r²SCAN+rVV10 gives Sn2Ag2Te3 (space group P2_1/c) a band centre from the Fermi level (filled shells, Te 5s) of -11.84 eV, an electrons per atom (filled shells, Te 5p) of 4.5 and a band centre from the Fermi level (filled shells, Te 5p) of -3.26 eV.

r2SCAN gives Zn2GeAs3 (space group Cc) a band centre from the Fermi level (filled shells, As 4s) of -10.55 eV, an electrons per atom (filled shells, As 4p) of 4.0 and a band centre from the Fermi level (filled shells, As 4p) of -2.48 eV.

r²SCAN+rVV10 gives U2NaCs3S6 (space group C2/m) a band centre from the Fermi level (filled shells, S 3p) of -3.00 eV.

r²SCAN+rVV10 predicts that La4GeAs2S (space group P2/m) has a band centre from the Fermi level (filled shells, Ge 4p) of -0.88 eV, an electrons per atom (filled shells, As 4s) of 1.5, a band centre from the Fermi level (filled shells, As 4s) of -9.91 eV, an electrons per atom (filled shells, As 4p) of 3.8, a band centre from the Fermi level (filled shells, As 4p) of -1.97 eV and an electrons per atom (filled shells, S 3p) of 4.7.

r²SCAN+rVV10 predicts that KLiUSe3 (space group P21/m) has a band centre from the Fermi level (filled shells, Se 4p) of -2.73 eV.

r²SCAN+rVV10 gives MnBaP2Se8 (space group P-3) a band centre from the Fermi level (filled shells, Se 4p) of -2.67 eV.

r2SCAN predicts that Y4GeAs2Se (space group P2/m) has a band centre from the Fermi level (filled shells, As 4s) of -10.65 eV, an electrons per atom (filled shells, As 4p) of 4.0, a band centre from the Fermi level (filled shells, As 4p) of -2.54 eV, an electrons per atom (filled shells, Se 4p) of 4.7 and a band centre from the Fermi level (filled shells, Se 4p) of -4.19 eV.

r²SCAN+rVV10 gives NiNb2Se4S2 (space group C2/m) a band centre from the Fermi level (filled shells, S 3p) of -3.27 eV.